{"formula": "(010) facet of YF3", "case": "reaction Y* + 3 F* + 2 CO(g) → Y vacancy + YF3(CO)2(g) at a top Y atom (originally bonded to 8 F), 1.66 nm² cell", "xc": "ωB97M-V//r²SCAN+rVV10", "remark": "not checked against measurements", "overall reaction energy per atom removed [eV]": 5.73}
{"formula": "clean InP(110) surface", "case": "reaction Zn(CH3)2(g) → ZnCH3* + CH3* (dissociative adsorption; ZnCH3 goes to the P atom and CH3 to the In atom) at two top atoms that face each other across a trough (bare In and bare P), 1.47 nm² cell", "xc": "rev-vdW-DF2//r²SCAN+rVV10", "remark": "r2SCAN+rVV10 missed its lab check on barriers", "activation barrier (from the adsorbed state) [eV]": 0.13, "transition-state energy (relative to the separated reactants) [eV]": -0.50, "reverse barrier [eV]": 0.16, "overall barrier (largest rise from any state to a later one) [eV]": 0.13}
{"formula": "a 2-atom Mg cluster on bare tetragonal W2N(001), of the β-Mo2N type", "case": "lowest form found, unreacted with the surface", "xc": "r²SCAN+rVV10", "remark": "this method missed its lab check; the program warned about an electronic state; the slab's magnetism may be an artefact; a cluster changed between flat and heaped in this method; the heaped form may be barely stable, or a saddle; the surface is metastable, as it has a lower form", "binding energy per atom against isolated adatoms (positive if bound) [eV]": 0.12, "energy to detach one atom as an isolated adatom [eV]": 0.25}
{"formula": "W on Ru(0001)-supported pseudomorphic bilayer Ag (one adatom)", "xc": "RPBE", "remark": "not checked against measurements; the adatom is only metastable, as it can enter the surface; the search for paths was incomplete; a lower route may have been missed; a lower site may have been missed; the adatom is metastable, as it's lower once it enters or rearranges the surface; it may sink or react before it hops; the adatom is partly embedded, or the surface buckles under it; the added element's arrangement is assumed", "hopping diffusion barrier in the easiest direction [eV]": 0.139}
{"formula": "Si dangling bond (backed by three C) with added SH near the interface of Al2O3 on 4H-SiC(0001)", "case": "0.9 Å into the 4H-SiC from interface 1, the Si face, (0001), of 4H-SiC against Al2O3", "xc": "HISS", "remark": "one site in one model; a metastable level in HSE06; a lower structure may be missing; the passivant also bonds to other atoms; the passivant doesn't stay bonded at the defect; the defect moves or rebonds away from this site; a nearby site is lower; a lower state of another sort isn't counted; its depth differs with its charge; the same calculation in HSE06 missed its lab check", "transition level above valence band of 4H-SiC (+1/0) [eV]": 0.80}
{"formula": "Hf(CH3O)(CH3)* dissociation into Hf(CH3O)* + CH3* on the silicon-terminated (210) surface of HfSi (b < c < a setting)", "xc": "optB88-vdW//rev-vdW-DF2", "remark": "this method puts whole depositions too far uphill", "reaction energy (each species adsorbed separately) [eV]": 1.15}
{"formula": "the first transition state in the aqueous cleavage of the Zr-O bond of Zr(OH)3-OZr(OH)3 (a cluster model of ZrO2) by HF2⁻", "case": "3 further explicit waters, etchant at 1 mol/L, a path on which the metal first binds the new group; at this point: Zr-F forms", "xc": "B3LYP-D4/C-PCM", "magnitude of the imaginary frequency [cm-1]": 89, "angle between the forming bond and the bond to the leaving group [degrees]": 71}
{"formula": "CuAl", "sg": "C2/m", "case": "H at a vacancy of Cu near Cu on Al's site, replacing one 4i Al atom whose nearest neighbor is Cu at 2.43 Å, cell with β = 125°", "xc": "RPBE", "remark": "not checked against measurements", "formation energy relative to that of H's most stable site (extreme Cu-rich limit, where a native defect costs no energy) [eV]": 0.39, "formation energy relative to that of H's most stable site (extreme Al-rich limit, where a native defect costs no energy) [eV]": 1.00, "formation energy relative to that of H's most stable site (chemical potentials midway between their two extremes) [eV]": 0.60}
{"formula": "indium gallium oxide (amorphous, 1 In per 1 Ga)", "case": "O atom (bonded to 1 In and 2 Ga; 2.47 Å from the defect) at interstitial H (charge -1; as a hydroxyl; nearest metals Ga at 2.4 Å, In at 2.5 Å, In at 2.6 Å, Ga at 3.1 Å and In at 3.2 Å)", "xc": "r2SCAN meta-GGA", "remark": "such values missed their lab check; a learned potential made the glass; metals trap two of the electrons, and in HSE06 such forms are almost never as stable as charge +1; includes a lasting rearrangement of the glass", "quadrupole coupling C_Q of ¹⁷O [MHz]": 4.51, "field-gradient asymmetry η": 0.37}
{"formula": "the reaction Hf(MeCp)(NH2)* + H* → Hf(NH2)* + MeCpH* on Hf/N-terminated HfN(100)", "case": "MeCpH: 1-methylcyclopentadiene", "xc": "RPBE//rev-vdW-DF2", "remark": "this method puts whole depositions too far uphill", "reaction energy (each species adsorbed separately) [eV]": 2.32}
{"formula": "tetragonal P42/nmc phase of Hf0.5Zr0.5O2 with 3.12% of the O sublattice left vacant without charge compensation", "case": "clamped to the polar phase's (001) plane at -2% biaxial strain, in its own lowest orientation, one quasi-random Hf16Zr16O62 cell", "xc": "DFT (PBEsol)", "remark": "the same calculation in r2SCAN+rVV10 missed its lab check", "mean static permittivity (at fixed strain)": 62.3, "static permittivity normal to the film (at fixed strain, with its fourfold axis along the film's normal)": 19.1, "lowest principal static permittivity (at fixed strain)": 19.1, "middle principal static permittivity (at fixed strain)": 72.8, "highest principal static permittivity (at fixed strain)": 94.9}
{"formula": "a free-standing (110) film of 6 cation layers cut from rutile (P42/mnm) SnO2", "case": "2×1 cell, bare, doped with 1 Ti for Sn per 43 Å² cell, dopants in the middle layers", "xc": "one-shot HSE06 on r²SCAN+rVV10 orbitals and geometries", "remark": "not checked against measurements", "solution energy (taking up rutile TiO2 and giving off rutile SnO2) [eV per Ti]": 0.377}
{"formula": "tetragonal Ta", "sg": "P42/mnm", "case": "Pd_{i}", "xc": "r2SCAN meta-GGA", "Bader charge of Pd [e]": -1.43, "magnetic moment of Pd [μB]": 0, "relaxation volume [Å³]": 19.6, "shortest Pd-Ta distance [Å]": 2.41}
{"formula": "splitting of surface-bound SiI3OCH(CH3)2 into surface-bound SiI2OCH(CH3)2 and one iodine adatom on the silicon/titanium-terminated (131) face of C54 TiSi2 (a-axis shortest, c-axis longest)", "xc": "harmonic transition-state theory on optB88-vdW//rev-vdW-DF2", "remark": "the same calculation in rev-vdW-DF2 missed its lab check on barriers; an adsorbate has partly split; it probably has a faster way to split", "log10 of the forward rate constant in s⁻¹ (200 °C)": 12.2, "log10 of the forward rate constant in s⁻¹ (300 °C)": 12.2, "log10 of the forward rate constant in s⁻¹ (400 °C)": 12.2}
{"formula": "wurtzite ZnS with Mg on 33.3% of the cation sites", "case": "stress-free, one quasi-random Zn32Mg16S48 cell, uniform polarization reversal through the layered hexagonal structure", "xc": "r²SCAN+rVV10", "spontaneous polarization (half the charge switched along c) [μC/cm²]": 61.1, "mean travel of the anions relative to the cations [Å]": 1.567, "effective charge of an anion over its travel [e]": -1.98}
{"formula": "interstitial carbon near the interface between amorphous Al2O3 and the underlying amorphous InGaZn4O7", "case": "1.8 Å into the amorphous InGaZn4O7 from interface 1, bonded to 3 O at charge +4, bonded to 1 O + 2 Zn at charge 0", "xc": "HSE06 hybrid DFT", "remark": "one site in one model; its depth differs with its charge; this method missed its lab check", "isotropic C-13 hyperfine coupling of the atom with the most spin (charge state +3) [MHz]": 305.9}